According to PET-OMAD-S+D3(BJ) (machine-learned potential), LuInS3 (space group Cmc21) has a Voigt–Reuss–Hill shear modulus of 13.91 GPa, a Young's modulus (Voigt–Reuss–Hill average) of 36.94 GPa and an isotropic Poisson ratio (VRH) of 0.328.
According to SevenNet-l3i5 (machine-learned potential), Ba2ScC4 (space group I4/mmm) has a Voigt–Reuss–Hill shear modulus of 17.37 GPa, a Young's modulus (Voigt–Reuss–Hill average) of 46.33 GPa, a second-order elastic constant C11 of 147.7 GPa, a second-order elastic constant C12 of 51.81 GPa, a second-order elastic constant C13 of 11.20 GPa and a second-order elastic constant C33 of 49.57 GPa.
At the SevenNet-l3i5 (machine-learned potential) level, Al₄Pt₃ (space group R-3m, #166) shows a Voigt–Reuss–Hill shear modulus of 26.10 GPa, a Young's modulus (Voigt–Reuss–Hill average) of 73.98 GPa, a second-order elastic constant C11 of 199.1 GPa, a second-order elastic constant C12 of 138.8 GPa, a second-order elastic constant C13 of 114.9 GPa and a second-order elastic constant C33 of 202.6 GPa.
At the PET-OMat-S+D3(BJ) (machine-learned potential) level, LiK₂Rb₃As₂ (space group R-3m, #166) (constrained to the Rb₃K₂LiSb₂ lattice) shows a Voigt–Reuss–Hill shear modulus of 5.46 GPa, a Young's modulus (Voigt–Reuss–Hill average) of 13.32 GPa, a second-order elastic constant C11 of 18.11 GPa, a second-order elastic constant C12 of 6.03 GPa, a second-order elastic constant C13 of 1.05 GPa and a second-order elastic constant C33 of 19.13 GPa.
At the PET-MAD-S 1.6 (machine-learned potential) level, Mo₂W₃Ta₂ (space group R-3m, #166) shows a Voigt–Reuss–Hill shear modulus of 96.69 GPa, a Young's modulus (Voigt–Reuss–Hill average) of 249.7 GPa, a second-order elastic constant C11 of 329.6 GPa, a second-order elastic constant C12 of 134.6 GPa, a second-order elastic constant C13 of 136.1 GPa and a second-order elastic constant C33 of 323.9 GPa.
At the DFT-PBEsol level, GaAl₃Os₂ (space group C2, #5) shows a Voigt–Reuss–Hill shear modulus of 116.8 GPa, a Young's modulus (Voigt–Reuss–Hill average) of 294.1 GPa, an isotropic Poisson ratio (VRH) of 0.259, a longitudinal acoustic velocity (polycrystalline average) of 5.828 km/s and a speed of sound (shear waves, polycrystal) of 3.323 km/s.
At the MACE-MPA-0 (machine-learned potential) level, IrCaNaH₆ (space group P4₂/mmc, #131) shows a Voigt–Reuss–Hill shear modulus of 29.94 GPa, a Young's modulus (Voigt–Reuss–Hill average) of 73.77 GPa, a highest Γ-point phonon frequency of the simulation cell of 2086 1/cm, an energy per atom referenced to the F-43m atomic arrangement of 7.205 meV per atom, an isotropic Poisson ratio (VRH) of 0.232 and a longitudinal acoustic velocity (polycrystalline average) of 4.335 km/s.
At the PET-MAD-S 1.6 (machine-learned potential) level, SnNaF₂Br (space group P2₁/m, #11) shows a Voigt–Reuss–Hill shear modulus of 9.61 GPa, a Young's modulus (Voigt–Reuss–Hill average) of 25.64 GPa, an isotropic Poisson ratio (VRH) of 0.334, a longitudinal acoustic velocity (polycrystalline average) of 3.042 km/s, a speed of sound (shear waves, polycrystal) of 1.520 km/s and a Θ_D (elastic) of 184.8 K.
According to DFT-PBEsol, SnPbMg₂Se₄ (space group Pmm2, #25) has a Voigt–Reuss–Hill shear modulus of 30.10 GPa, a Young's modulus (Voigt–Reuss–Hill average) of 77.03 GPa, an isotropic Poisson ratio (VRH) of 0.280, a longitudinal acoustic velocity (polycrystalline average) of 4.072 km/s and a speed of sound (shear waves, polycrystal) of 2.252 km/s.
At the PET-OMAD-S (machine-learned potential) level, Pt₃Cu₃Rh₂ (space group C222, #21) shows a Voigt–Reuss–Hill shear modulus of 76.16 GPa, a Young's modulus (Voigt–Reuss–Hill average) of 205.7 GPa, an isotropic Poisson ratio (VRH) of 0.351, a longitudinal acoustic velocity (polycrystalline average) of 4.664 km/s, a speed of sound (shear waves, polycrystal) of 2.236 km/s and a Θ_D (elastic) of 315.3 K.
At the SevenNet-0 (machine-learned potential) level, MnCr2Co5 (space group Cmmm) shows a Voigt–Reuss–Hill shear modulus of 59.92 GPa, a Young's modulus (Voigt–Reuss–Hill average) of 161.2 GPa, an isotropic Poisson ratio (VRH) of 0.345, a longitudinal acoustic velocity (polycrystalline average) of 5.384 km/s, a speed of sound (shear waves, polycrystal) of 2.621 km/s and a Θ_D (elastic) of 396.7 K.
At the DFT (LDA) level, CO₂ (space group P4₂/mnm, #136) shows a Voigt–Reuss–Hill shear modulus of 10.51 GPa, a Young's modulus (Voigt–Reuss–Hill average) of 27.08 GPa, a second-order elastic constant C11 of 29.47 GPa, a second-order elastic constant C12 of 21.77 GPa and a second-order elastic constant C13 of 14.61 GPa. As measured, CO2 (solid, Pa-3) has a Young's modulus of 13.12 GPa (80 K).
According to MACE-MPA-0 (machine-learned potential), Bi₂Ni₉Mo (space group P4/mmm, #123) has a Voigt–Reuss–Hill shear modulus of 57.04 GPa, a Young's modulus (Voigt–Reuss–Hill average) of 151.6 GPa, a second-order elastic constant C11 of 229.3 GPa, a second-order elastic constant C12 of 119.9 GPa, a second-order elastic constant C13 of 107.6 GPa and a second-order elastic constant C33 of 204.9 GPa.
At the PET-OMat-S (machine-learned potential) level, Li₄HfSc₅ (space group P4/mmm, #123) shows a Voigt–Reuss–Hill shear modulus of 19.37 GPa, a Young's modulus (Voigt–Reuss–Hill average) of 49.41 GPa, a second-order elastic constant C11 of 65.31 GPa, a second-order elastic constant C12 of 27.00 GPa, a second-order elastic constant C13 of 29.23 GPa and a second-order elastic constant C33 of 39.13 GPa.
At the MACE-MPA-0 (machine-learned potential) level, Cu₃Co₄ (space group I4/mmm, #139) shows a Voigt–Reuss–Hill shear modulus of 72.72 GPa, a Young's modulus (Voigt–Reuss–Hill average) of 188.1 GPa, a second-order elastic constant C11 of 271.6 GPa, a second-order elastic constant C12 of 70.76 GPa, a second-order elastic constant C13 of 121.2 GPa and a second-order elastic constant C33 of 197.8 GPa.
According to MACE-MPA-0 (machine-learned potential), AlNbN (space group P4/nmm, #129) (remark: doubtful: the cell is unstable against strain in DFT) has a Voigt–Reuss–Hill shear modulus of 64.43 GPa, a Young's modulus (Voigt–Reuss–Hill average) of 175.2 GPa, a second-order elastic constant C11 of 332.7 GPa, a second-order elastic constant C12 of 266.8 GPa, a second-order elastic constant C13 of 154.8 GPa and a second-order elastic constant C33 of 204.3 GPa.